Computed values

the reaction Ir(hfac)(CO)2* → Ir(CF3C(O)CC(CF3)O)(CO)2* + H* on Ir(211) precovered with 5.5 H per nm² (1.82 nm² cell, hfac: hexafluoroacetylacetonate) was studied in harmonic transition-state theory on RPBE//rev-vdW-DF2 (remark: may be too fast, as any rise to the separated fragments isn't counted), where its log10 of the forward rate coefficient in s⁻¹ at 200 °C equals -1.4, its log10 of the forward rate coefficient in s⁻¹ at 300 °C equals 1.2, its log10 of the forward rate coefficient in s⁻¹ at 400 °C equals 3.0 and its common logarithm of the reaction probability per surface collision from the gas phase at 300 °C, layer blocking not included equals -15.7.
Within HSE06-D3(BJ)//r2SCAN+rVV10, the reaction O-H* + O-AlH2(NEtMe2)* → (O)2AlH(NEtMe2)* + H2 (later ligand exchange; following O-H* + AlH3(NEtMe2) → O-AlH2(NEtMe2)* + H2; the grafted Al is bonded to one O and one OH of the surface) on hydroxylated α-Al₂O₃(0001) with 15.3 bridging OH per nm² (cell area 1.37 nm²) (remark: r2SCAN+rVV10 missed its lab check on barriers; the product probably has a lower form) is found to have a ΔE‡_rev (adsorbed products → TS) of 0.96 eV.
Within r2SCAN+rVV10, the reaction O(surface) + Br2(g) → 2 Br(surface) + 1/2 O2(g) on initially bare monoclinic WO3(001), after replacing 2.8 O per nm² by 2 Br each (1.08 nm² cell) (remark: not checked against measurements) is found to have an integral reaction energy at this coverage, averaged from zero coverage of 0.66 eV.
C_Si–Vac_O in alpha-quartz silicon dioxide [P3₂21] (total magnetic moment 1 μB for q = +1 and 0 μB for q = 0, metastable configuration at q = +1) was studied in HISS (remark: one charge is never the lowest (negative U); one vibration describes it poorly; such barriers missed their lab check, and real ones can be far lower), where its Marcus barrier for valence-band hole capture by the 0 charge state equals 0.01 eV.
a cluster of 2 Sb atoms on adsorbate-free Si(100) in the p(2×2) buckled-dimer reconstruction (lowest total energy among the structures sampled, no cluster-surface reaction) was studied in HSE06+D3(BJ)//r2SCAN+rVV10 (remark: the same calculation in r2SCAN+rVV10 missed its lab check), where its per-atom atomization energy of the supported cluster, to free atoms and the bare surface equals 3.83 eV.
neodymium-doped ZrO₂ in the polar Pca2_1 phase, Nd on 6.25% of cation sites with compensating V_O on 1.56% of O sites ((111) film with εxx = εyy = -2% in the film plane, one Zr₃₀Nd₂O₆₃ SQS supercell, homogeneous reversal via space group Pbcm, O atoms traversing the cation planes) was studied in HSE06 on r2SCAN+rVV10 geometries (remark: 4f levels left out), where its theoretical bandgap (at the transition state) equals 4.75 eV.
S_As–Vac_In in CuAu-I ordered InGaAs₂ (ordered alloy, lowest-energy configuration for each charge state) was studied in DFT-r2SCAN (remark: not checked against measurements), where its minimum principal component of the elastic dipole tensor, charge state -1, Fermi level at the valence band maximum (positive for expansion) equals -18.1 eV, its intermediate principal value of the elastic dipole tensor (positive = expansive) for charge state -1, Fermi level at the VBM equals -10.2 eV and its elastic dipole tensor, max. principal value (q = -1, EF at VBM, > 0 for expansion) equals -5.3 eV.
A Zn atom (bonded to 4 O; 3.77 Å from the defect) at interstitial H (charge -1; as a hydroxyl; nearest metals Zn at 2.2 Å, Zn at 2.2 Å, Zn at 2.6 Å, In at 2.7 Å and In at 2.9 Å) in a-In-Zn-O (cation ratio In:Zn = 1:2) was studied in HSE06 on r2SCAN geometries (remark: such values missed their lab check; a learned potential made the glass; it may ionize in a larger cell; metals trap two of the electrons, and in HSE06 such forms are almost never as stable as charge +1), where its ⁶⁷Zn quadrupole coupling constant (C_Q) equals 12.5 MHz.